the vapor-phase ligand metathesis of MoI4 with SiH2Cl2 giving MoHI3 and SiHCl2I was studied in transition-state theory with Eckart tunneling on PW6B95-D3(BJ)//ωB97X-D3(BJ) (ωB97X-V for some structures) (remark: not checked against measurements), where its common logarithm of the high-pressure limiting rate coefficient in cm³ molecule⁻¹ s⁻¹ at 100 °C equals -24.9, its common logarithm of the high-pressure limiting rate coefficient in cm³ molecule⁻¹ s⁻¹ at 200 °C equals -22.8, its common logarithm of the high-pressure limiting rate coefficient in cm³ molecule⁻¹ s⁻¹ at 300 °C equals -21.4 and its common logarithm of the high-pressure limiting rate coefficient in cm³ molecule⁻¹ s⁻¹ at 400 °C equals -20.3.

Within transition-state theory with Eckart tunneling on r2SCAN-D4//ωB97X-D3(BJ), the gas-phase abstraction Ir(acac)(cod) + CH3 → Ir(cyclo[CH2CH2CHCHCH2CHCHCH])(acac) + CH4 (acac: acetylacetonate, cod: 1,5-cyclooctadiene) (remark: not checked against measurements) is found to have a common logarithm of the high-pressure limiting rate coefficient in cm³ molecule⁻¹ s⁻¹ at 100 °C of -15.1, a common logarithm of the high-pressure limiting rate coefficient in cm³ molecule⁻¹ s⁻¹ at 200 °C of -14.8, a common logarithm of the high-pressure limiting rate coefficient in cm³ molecule⁻¹ s⁻¹ at 300 °C of -14.5 and a common logarithm of the high-pressure limiting rate coefficient in cm³ molecule⁻¹ s⁻¹ at 400 °C of -14.2.

Within transition-state theory with Eckart tunneling on PW6B95-D3(BJ)//ωB97X-D3(BJ), the gas-phase silylation InF3 + SiH2Cl2 → In(SiHCl2)F2 + HF (remark: not checked against measurements) is found to have a common logarithm of the high-pressure limiting rate coefficient in cm³ molecule⁻¹ s⁻¹ at 100 °C of -25.8, a common logarithm of the high-pressure limiting rate coefficient in cm³ molecule⁻¹ s⁻¹ at 200 °C of -23.3, a common logarithm of the high-pressure limiting rate coefficient in cm³ molecule⁻¹ s⁻¹ at 300 °C of -21.6 and a common logarithm of the high-pressure limiting rate coefficient in cm³ molecule⁻¹ s⁻¹ at 400 °C of -20.4.

the gas-phase ligand exchange Rh(hfac)(CO)2 + Zn(C2H5)2 → Rh(C2H5)(CO)2 + Zn(C2H5)(hfac) (hfac: hexafluoroacetylacetonate) was studied in transition-state theory with Eckart tunneling on ωB97M-V//ωB97X-D3(BJ) (remark: not checked against measurements), where its common logarithm of the high-pressure limiting rate coefficient in cm³ molecule⁻¹ s⁻¹ at 100 °C equals -18.5, its common logarithm of the high-pressure limiting rate coefficient in cm³ molecule⁻¹ s⁻¹ at 200 °C equals -18.1, its common logarithm of the high-pressure limiting rate coefficient in cm³ molecule⁻¹ s⁻¹ at 300 °C equals -17.7 and its common logarithm of the high-pressure limiting rate coefficient in cm³ molecule⁻¹ s⁻¹ at 400 °C equals -17.5.

the gas-phase protolysis MgCp2 + HCOOH → Mg(HCOO)Cp + CpH was studied in transition-state theory with Eckart tunneling on r2SCAN-D4//ωB97X-D3(BJ) (remark: the same calculation in ωB97M-V missed its lab check on rates; overstated, as the saddle lies below the reactants), where its common logarithm of the high-pressure limiting rate coefficient in cm³ molecule⁻¹ s⁻¹ at 100 °C equals -9.6, its common logarithm of the high-pressure limiting rate coefficient in cm³ molecule⁻¹ s⁻¹ at 200 °C equals -10.1, its common logarithm of the high-pressure limiting rate coefficient in cm³ molecule⁻¹ s⁻¹ at 300 °C equals -10.8 and its common logarithm of the high-pressure limiting rate coefficient in cm³ molecule⁻¹ s⁻¹ at 400 °C equals -11.2.

Within transition-state theory with Eckart tunneling on PBE0-D3(BJ)//ωB97X-D3(BJ), the gas-phase abstraction reaction of WO2Cl2 with SiCl3 to give WO2Cl and SiCl4 (remark: not checked against measurements; strong spin-orbit coupling is left out) is found to have a common logarithm of the high-pressure limiting rate coefficient in cm³ molecule⁻¹ s⁻¹ at 100 °C of -17.2, a common logarithm of the high-pressure limiting rate coefficient in cm³ molecule⁻¹ s⁻¹ at 200 °C of -16.9, a common logarithm of the high-pressure limiting rate coefficient in cm³ molecule⁻¹ s⁻¹ at 300 °C of -16.6 and a common logarithm of the high-pressure limiting rate coefficient in cm³ molecule⁻¹ s⁻¹ at 400 °C of -16.4.

Within transition-state theory with Eckart tunneling on PW6B95-D3(BJ)//ωB97X-D3(BJ), the gas-phase protolysis SiH(N(CH3)2)3 + HBr → SiHBr(N(CH3)2)2 + HN(CH3)2 (remark: the same calculation in ωB97M-V missed its lab check on rates; overstated, as the saddle lies below the reactants) is found to have a common logarithm of the high-pressure limiting rate coefficient in cm³ molecule⁻¹ s⁻¹ at 100 °C of -11.5, a common logarithm of the high-pressure limiting rate coefficient in cm³ molecule⁻¹ s⁻¹ at 200 °C of -12.0, a common logarithm of the high-pressure limiting rate coefficient in cm³ molecule⁻¹ s⁻¹ at 300 °C of -12.4 and a common logarithm of the high-pressure limiting rate coefficient in cm³ molecule⁻¹ s⁻¹ at 400 °C of -12.6.

the gas-phase reaction Ta(CH3)2Cl3 + HCl → Ta(CH3)Cl4 + CH4 was studied in transition-state theory with Eckart tunneling on ωB97M-V//ωB97X-D3(BJ) (remark: this method missed its lab check on rates), where its common logarithm of the high-pressure limiting rate coefficient in cm³ molecule⁻¹ s⁻¹ at 100 °C equals -18.8, its common logarithm of the high-pressure limiting rate coefficient in cm³ molecule⁻¹ s⁻¹ at 200 °C equals -17.7, its common logarithm of the high-pressure limiting rate coefficient in cm³ molecule⁻¹ s⁻¹ at 300 °C equals -16.9 and its common logarithm of the high-pressure limiting rate coefficient in cm³ molecule⁻¹ s⁻¹ at 400 °C equals -16.4.

the gas-phase reaction of RhCl3 with HF giving the oxidative-addition product RhHCl3F was studied in transition-state theory with Eckart tunneling on r2SCAN-D4//ωB97X-D3(BJ) (remark: the same calculation in ωB97M-V missed its lab check on rates; a ground state's spin is unsure; part of the path wasn't followed, so the barrier may be higher; needs a change of spin, so may be far slower; may be far slower at low pressure; a path in another spin may be far faster), where its log10 of the HPL rate coefficient (cm³ molecule⁻¹ s⁻¹) on the triplet PES at 100 °C equals -25.0, its log10 of the HPL rate coefficient (cm³ molecule⁻¹ s⁻¹) on the triplet PES at 200 °C equals -22.2, its log10 of the HPL rate coefficient (cm³ molecule⁻¹ s⁻¹) on the triplet PES at 300 °C equals -20.4 and its log10 of the HPL rate coefficient (cm³ molecule⁻¹ s⁻¹) on the triplet PES at 400 °C equals -19.1.

the gas-phase ligand exchange NbI5 + BCl3 → NbClI4 + BCl2I was studied in transition-state theory with Eckart tunneling on PW6B95-D3(BJ)//ωB97X-D3(BJ) (remark: not checked against measurements), where its common logarithm of the high-pressure limiting rate coefficient in cm³ molecule⁻¹ s⁻¹ at 100 °C equals -17.5, its common logarithm of the high-pressure limiting rate coefficient in cm³ molecule⁻¹ s⁻¹ at 200 °C equals -17.0, its common logarithm of the high-pressure limiting rate coefficient in cm³ molecule⁻¹ s⁻¹ at 300 °C equals -16.6 and its common logarithm of the high-pressure limiting rate coefficient in cm³ molecule⁻¹ s⁻¹ at 400 °C equals -16.3.

Within transition-state theory with Eckart tunneling on r2SCAN-D4//ωB97X-D3(BJ), the gas-phase reaction Ru(acac)2(CO) + C6H5OH → RuH(OC6H5)(acac)2(CO) (second reactant: a molecular model of a phenolic hydroxyl; surface modeled: an oxidised carbon mask, or a resist; acac: acetylacetonate) (remark: not checked against measurements; in ωB97M-V at 300 °C it's limited by the product's own Gibbs energy, so only an upper bound; a species has a lower, rearranged form; needs a change of spin, so may be far slower; a path in another spin may be far faster; the path may end in a higher isomer of the product; a species is a high-lying triplet, not what would really form) is found to have a log10 k (k in cm³ molecule⁻¹ s⁻¹, 100 °C, singlet path, high-pressure limit) of -35.1, a log10 k (k in cm³ molecule⁻¹ s⁻¹, 200 °C, singlet path, high-pressure limit) of -30.6, a log10 k (k in cm³ molecule⁻¹ s⁻¹, 300 °C, singlet path, high-pressure limit) of -27.7 and a log10 k (k in cm³ molecule⁻¹ s⁻¹, 400 °C, singlet path, high-pressure limit) of -25.6.

the vapor-phase reaction CpRu(CO)2Et + GeH4 ⟶ CpRu(CO)2H + GeH3CH2CH3 was studied in transition-state theory with Eckart tunneling on ωB97M-V//ωB97X-D3(BJ) (remark: not checked against measurements; part of the path wasn't followed, so the barrier may be higher), where its common logarithm of the high-pressure limiting rate coefficient in cm³ molecule⁻¹ s⁻¹ at 100 °C equals -41.2, its common logarithm of the high-pressure limiting rate coefficient in cm³ molecule⁻¹ s⁻¹ at 200 °C equals -35.3, its common logarithm of the high-pressure limiting rate coefficient in cm³ molecule⁻¹ s⁻¹ at 300 °C equals -31.4 and its common logarithm of the high-pressure limiting rate coefficient in cm³ molecule⁻¹ s⁻¹ at 400 °C equals -28.7.

Within transition-state theory with Eckart tunneling on ωB97M-V//ωB97X-D3(BJ), the gas-phase reaction HfCp2Cl2 + cyclo[CH2SiH2CH2SiH2] → Hf(CH2SiH2CH2SiH2(cyclo[CHCHCHCHCH]))CpCl2 (second reactant: a molecular model of a carbosilane ring of two Si; surface modeled: a low-k organosilicate) (remark: not checked against measurements; another of the model's groups binds in the highest saddle, which may lie too low) is found to have a common logarithm of the high-pressure limiting rate coefficient in cm³ molecule⁻¹ s⁻¹ at 100 °C of -45.6, a common logarithm of the high-pressure limiting rate coefficient in cm³ molecule⁻¹ s⁻¹ at 200 °C of -39.4, a common logarithm of the high-pressure limiting rate coefficient in cm³ molecule⁻¹ s⁻¹ at 300 °C of -35.3 and a common logarithm of the high-pressure limiting rate coefficient in cm³ molecule⁻¹ s⁻¹ at 400 °C of -32.4.

Within transition-state theory with Eckart tunneling on PW6B95-D3(BJ)//ωB97X-D3(BJ), the gas-phase ligand exchange In(CH3)3 + SiCl(CH3)3 → In(CH3)2Cl + Si(CH3)4 (remark: not checked against measurements) is found to have a common logarithm of the high-pressure limiting rate coefficient in cm³ molecule⁻¹ s⁻¹ at 100 °C of -33.1, a common logarithm of the high-pressure limiting rate coefficient in cm³ molecule⁻¹ s⁻¹ at 200 °C of -29.5, a common logarithm of the high-pressure limiting rate coefficient in cm³ molecule⁻¹ s⁻¹ at 300 °C of -27.1 and a common logarithm of the high-pressure limiting rate coefficient in cm³ molecule⁻¹ s⁻¹ at 400 °C of -25.4.

the vapor-phase silylation Rh(acac)(1,5-cod) + SiHCl3 → Rh(SiCl3)(1,5-cod) + Hacac (Hacac: acetylacetone (enol), acac: acetylacetonate, cod: 1,5-cyclooctadiene) was studied in transition-state theory with Eckart tunneling on r2SCAN-D4//ωB97X-D3(BJ) (remark: not checked against measurements), where its common logarithm of the high-pressure limiting rate coefficient in cm³ molecule⁻¹ s⁻¹ at 100 °C equals -22.6, its common logarithm of the high-pressure limiting rate coefficient in cm³ molecule⁻¹ s⁻¹ at 200 °C equals -21.0, its common logarithm of the high-pressure limiting rate coefficient in cm³ molecule⁻¹ s⁻¹ at 300 °C equals -19.9 and its common logarithm of the high-pressure limiting rate coefficient in cm³ molecule⁻¹ s⁻¹ at 400 °C equals -19.1.

Within transition-state theory with Eckart tunneling on PBE0-D3(BJ)//ωB97X-D3(BJ), NbBr5 + Si2Cl6 → Nb(SiCl3)Br4 + SiBrCl3 (silylation, gas phase) (remark: not checked against measurements) is found to have a common logarithm of the high-pressure limiting rate coefficient in cm³ molecule⁻¹ s⁻¹ at 100 °C of -39.7, a common logarithm of the high-pressure limiting rate coefficient in cm³ molecule⁻¹ s⁻¹ at 200 °C of -34.7, a common logarithm of the high-pressure limiting rate coefficient in cm³ molecule⁻¹ s⁻¹ at 300 °C of -31.5 and a common logarithm of the high-pressure limiting rate coefficient in cm³ molecule⁻¹ s⁻¹ at 400 °C of -29.1.

the gas-phase abstraction reaction of Ta(CH3)3Cl2 with CH3 to give Ta(CH2)(CH3)2Cl2 and CH4 was studied in transition-state theory with Eckart tunneling on PW6B95-D3(BJ)//ωB97X-D3(BJ) (remark: not checked against measurements), where its common logarithm of the high-pressure limiting rate coefficient in cm³ molecule⁻¹ s⁻¹ at 100 °C equals -15.8, its common logarithm of the high-pressure limiting rate coefficient in cm³ molecule⁻¹ s⁻¹ at 200 °C equals -15.2, its common logarithm of the high-pressure limiting rate coefficient in cm³ molecule⁻¹ s⁻¹ at 300 °C equals -14.7 and its common logarithm of the high-pressure limiting rate coefficient in cm³ molecule⁻¹ s⁻¹ at 400 °C equals -14.3.

Within transition-state theory with Eckart tunneling on r2SCAN-D4//ωB97X-D3(BJ), the gas-phase oxidative addition WCp2 + NH3 → WH(NH2)Cp2 (remark: the same calculation in ωB97M-V missed its lab check on rates; needs a change of spin, so may be far slower; another path, which needs no crossing of spins, may set the rate; may be far slower at low pressure; strong spin-orbit coupling is left out) is found to have a log10 k (k in cm³ molecule⁻¹ s⁻¹, 100 °C, singlet path, high-pressure limit) of -16.9, a log10 k (k in cm³ molecule⁻¹ s⁻¹, 200 °C, singlet path, high-pressure limit) of -16.3, a log10 k (k in cm³ molecule⁻¹ s⁻¹, 300 °C, singlet path, high-pressure limit) of -15.7 and a log10 k (k in cm³ molecule⁻¹ s⁻¹, 400 °C, singlet path, high-pressure limit) of -15.3.

the gas-phase protolysis TaH3Cp2 + HCOOH → TaH3(HCOO)Cp + CpH was studied in transition-state theory with Eckart tunneling on r2SCAN-D4//ωB97X-D3(BJ) (remark: the same calculation in ωB97M-V missed its lab check on rates; part of the path wasn't followed, so the barrier may be higher), where its common logarithm of the high-pressure limiting rate coefficient in cm³ molecule⁻¹ s⁻¹ at 100 °C equals -31.6, its common logarithm of the high-pressure limiting rate coefficient in cm³ molecule⁻¹ s⁻¹ at 200 °C equals -27.9, its common logarithm of the high-pressure limiting rate coefficient in cm³ molecule⁻¹ s⁻¹ at 300 °C equals -25.4 and its common logarithm of the high-pressure limiting rate coefficient in cm³ molecule⁻¹ s⁻¹ at 400 °C equals -23.6.

the gas-phase ligand exchange WOCl4 + GeH4 → WH(O)Cl3 + GeH3Cl was studied in transition-state theory with Eckart tunneling on r2SCAN-D4//ωB97X-D3(BJ) (remark: not checked against measurements; part of the path wasn't followed, so the barrier may be higher), where its common logarithm of the high-pressure limiting rate coefficient in cm³ molecule⁻¹ s⁻¹ at 100 °C equals -27.4, its common logarithm of the high-pressure limiting rate coefficient in cm³ molecule⁻¹ s⁻¹ at 200 °C equals -24.4, its common logarithm of the high-pressure limiting rate coefficient in cm³ molecule⁻¹ s⁻¹ at 300 °C equals -22.4 and its common logarithm of the high-pressure limiting rate coefficient in cm³ molecule⁻¹ s⁻¹ at 400 °C equals -21.0.

Within transition-state theory with Eckart tunneling on ωB97M-V//ωB97X-D3(BJ), the vapor-phase ligand metathesis of GaF3 with SiH2I2 giving GaF2I and SiH2FI (remark: not checked against measurements; overstated, as the saddle lies below the reactants) is found to have a common logarithm of the high-pressure limiting rate coefficient in cm³ molecule⁻¹ s⁻¹ at 100 °C of -9.7, a common logarithm of the high-pressure limiting rate coefficient in cm³ molecule⁻¹ s⁻¹ at 200 °C of -10.3, a common logarithm of the high-pressure limiting rate coefficient in cm³ molecule⁻¹ s⁻¹ at 300 °C of -10.9 and a common logarithm of the high-pressure limiting rate coefficient in cm³ molecule⁻¹ s⁻¹ at 400 °C of -11.4.

Sn(CH3)4 + Si2H6 → Sn(SiH3)(CH3)3 + SiH3CH3 (silylation, gas phase) was studied in transition-state theory with Eckart tunneling on CCSD(T)//ωB97X-D3(BJ) (remark: not checked against measurements; its basis overbinds saddles with such heavy atoms, so the barrier is probably too low), where its common logarithm of the high-pressure limiting rate coefficient in cm³ molecule⁻¹ s⁻¹ at 100 °C equals -55.1, its common logarithm of the high-pressure limiting rate coefficient in cm³ molecule⁻¹ s⁻¹ at 200 °C equals -46.5, its common logarithm of the high-pressure limiting rate coefficient in cm³ molecule⁻¹ s⁻¹ at 300 °C equals -40.9 and its common logarithm of the high-pressure limiting rate coefficient in cm³ molecule⁻¹ s⁻¹ at 400 °C equals -37.0.

Within transition-state theory with Eckart tunneling on PW6B95-D3(BJ)//ωB97X-D3(BJ), the gas-phase reaction HfCpCl3 + SiCl(OSiH3)3 → HfCl4 + Si(OSiH3)3(cyclo[CHCHCHCHCH]) (second reactant: a molecular model of a chloride; surface modeled: silica) (remark: not checked against measurements) is found to have a common logarithm of the high-pressure limiting rate coefficient in cm³ molecule⁻¹ s⁻¹ at 100 °C of -43.6, a common logarithm of the high-pressure limiting rate coefficient in cm³ molecule⁻¹ s⁻¹ at 200 °C of -38.1, a common logarithm of the high-pressure limiting rate coefficient in cm³ molecule⁻¹ s⁻¹ at 300 °C of -34.5 and a common logarithm of the high-pressure limiting rate coefficient in cm³ molecule⁻¹ s⁻¹ at 400 °C of -31.9.

Within transition-state theory with Eckart tunneling on PW6B95-D3(BJ)//ωB97X-D3(BJ), the gas-phase reaction WBr3Cl2 + HCl → WBr2Cl3 + HBr (remark: the same calculation in ωB97M-V missed its lab check on rates; strong spin-orbit coupling is left out) is found to have a common logarithm of the high-pressure limiting rate coefficient in cm³ molecule⁻¹ s⁻¹ at 100 °C of -15.6, a common logarithm of the high-pressure limiting rate coefficient in cm³ molecule⁻¹ s⁻¹ at 200 °C of -15.2, a common logarithm of the high-pressure limiting rate coefficient in cm³ molecule⁻¹ s⁻¹ at 300 °C of -14.9 and a common logarithm of the high-pressure limiting rate coefficient in cm³ molecule⁻¹ s⁻¹ at 400 °C of -14.7.